{"formula": "ZnS", "sg": "P3m1, #156", "xc": "optPBE-vdW", "theoretical minimum vertical band gap [eV]": 1.971, "observed": "ZnS (zinc blende, F-43m): band gap 3.68 eV (direct, bulk)"}
{"formula": "orthorhombic KCNS", "case": "+2% strain applied along the [100] axis", "xc": "PBEsol", "theoretical minimum vertical band gap [eV]": 4.051}
{"formula": "AgIn3P2Se2", "sg": "P-4m2", "xc": "HSE06", "theoretical minimum vertical band gap [eV]": 0.933}
{"formula": "Sc4Se3Te3", "sg": "R-3m", "case": "-1.5% biaxial strain in the (0001) plane", "xc": "r2SCAN+D3(BJ)", "theoretical minimum vertical band gap [eV]": 1.157}
{"formula": "BaSb2O6", "sg": "C2/c", "xc": "r2SCAN0", "theoretical minimum vertical band gap [eV]": 5.231}
{"formula": "wadsleyite (Mg2SiO4)", "sg": "Imma", "case": "at 20 GPa", "xc": "HSE06", "theoretical minimum vertical band gap [eV]": 7.339, "median optical excitation energy [eV]": 15.63, "observed": "Mg2SiO4 (forsterite, Pnma) at ambient pressure: band gap 7.8 eV"}
{"formula": "C5H4N2O3Se2", "sg": "P-1, #2", "case": "external pressure of 6 GPa", "xc": "revPBE0", "theoretical minimum vertical band gap [eV]": 3.587}
{"formula": "ordered Ga0.5Al0.5Se", "sg": "P-6m2, #187", "case": "same cell size and shape as GaAlTe2", "xc": "B1WC", "theoretical minimum vertical band gap [eV]": 1.022}
{"formula": "C8O4Te2", "sg": "Pnnm, #58", "case": "+1% biaxial strain parallel to (001)", "xc": "HSE06+D3", "theoretical minimum vertical band gap [eV]": 1.664}
{"formula": "Pb3MoO6", "sg": "C2/m", "case": "-3% biaxial strain in the (001) plane", "xc": "HSE06", "theoretical minimum vertical band gap [eV]": 2.068, "median optical excitation energy [eV]": 6.025, "strain energy per atom [meV atom⁻¹]": 13.41, "mean biaxial stress (tension positive) [GPa]": -4.586}
{"formula": "Ti2Pd2InSb", "sg": "Ama2", "case": "at 2.5 GPa", "xc": "r2SCAN0", "theoretical minimum vertical band gap [eV]": 1.500}
{"formula": "InLaCa2S4", "sg": "P2/m, #10", "case": "+2.4% biaxial strain parallel to (001)", "xc": "WC", "remark": "doubtful: the gap is so narrow that the bands may be crossed or inverted", "theoretical minimum vertical band gap [eV]": 0.675}